CCSD(T)//ωB97X-D3(BJ) predicts that the vapor-phase elimination of atomic O from OsOCl₂ to give OsCl₂ (remark: not checked against measurements; some of this molecule's thresholds have a large triples correction) has a bond dissociation energy at 0 K of 5.72 eV.
PBE0-D3(BJ)//ωB97X-D3(BJ) predicts that the vapor-phase elimination of atomic F from WF₂(NH₂) to give WF(NH₂) (remark: not checked against measurements; a ground state's spin is unsure) has a bond dissociation energy at 0 K of 5.76 eV.
ωB97M-V//ωB97X-D3(BJ) gives the gas-phase dissociation Te(SiMe3) → Te + SiMe3 (remark: not checked against measurements) a bond dissociation energy at 0 K of 2.97 eV.
B2GP-PLYP-D3(BJ)//ωB97X-D3(BJ) predicts that gas-phase Mo(CO)₂(N₂) fragmentation yielding Mo(CO)₂ and N₂ (remark: not checked against measurements; a ground state's spin is unsure) has a bond dissociation energy at 0 K of 1.47 eV.
CCSD(T)//ωB97X-D3(BJ) gives the gas-phase dissociation WO2Me2 → W(O)Me2 + O (remark: not checked against measurements; some of this molecule's thresholds have a large triples correction; a ground state's spin is unsure) a bond dissociation energy at 0 K of 7.75 eV.
r²SCAN-D4//ωB97X-D3(BJ) gives gas-phase Sb(OH)₃ fragmentation yielding Sb(OH)₂ and OH (remark: not checked against measurements) a bond dissociation energy at 0 K of 3.75 eV.
PBE0-D3(BJ)//ωB97X-D3(BJ) predicts that gas-phase RuF(NH₂) fragmentation yielding RuF and NH₂ (remark: not checked against measurements) has a bond dissociation energy at 0 K of 3.37 eV.
CCSD(T)//ωB97X-D3(BJ) gives gas-phase Zr(OH)₄ fragmentation yielding Zr(OH)₃ and OH (remark: not checked against measurements) a bond dissociation energy at 0 K of 5.42 eV.
B2GP-PLYP-D3(BJ)//ωB97X-D3(BJ) predicts that the gas-phase dissociation BuPO3H2 → CH3CH2CH2CH2P(O)OH + OH (parent molecule: butylphosphonic acid) (remark: not checked against measurements) has a bond dissociation energy at 0 K of 5.03 eV.
CCSD(T)//ωB97X-D3(BJ) predicts that the gas-phase dissociation AlH(nPr) → AlH + nPr (remark: not checked against measurements) has a bond dissociation energy at 0 K of 1.72 eV.
B2GP-PLYP-D3(BJ)//ωB97X-D3(BJ) predicts that the vapor-phase elimination of atomic H from SnHBr to give SnBr (remark: not checked against measurements) has a bond dissociation energy at 0 K of 2.40 eV.
PBE0-D3(BJ)//ωB97X-D3(BJ) gives the gas-phase dissociation SeCl(OiPr) → SeCl + OiPr (remark: not checked against measurements) a bond dissociation energy at 0 K of 2.30 eV.